Calculated properties

[r2SCAN] Ti3GaH (Pm-3m): magnetic moment = 0.00 μB/atom
[r2SCANh] Mg₈Hg₇PbSi₁₆As₃₂ (I-4): volume = 23.8 Å³/atom
[r2SCAN] TbCoO₃ (terbium cobaltate) (Pnma): bulk modulus = 221 GPa
[r2SCAN] La₃Ni₃Ga (Cmcm): volume = 21.2 Å³/atom
[r2SCAN] PrAu₂In (Fm-3m): bulk modulus = 90 GPa
[r2SCAN+rVV10] ThRu₂P₂ (Pnma): formation energy = -1.15 eV/atom
[HSE06+D3] Pb₇ZnTi₁₂O₃₂ (Cm): magnetic moment = 0.00 μB/atom
[HSE06, as a correction to r2SCAN] RbCuO (I4/mmm), (110) surface: electron affinity by HSE06 = 0.64 eV, ionisation energy by HSE06 at the most stable face = 3.38 eV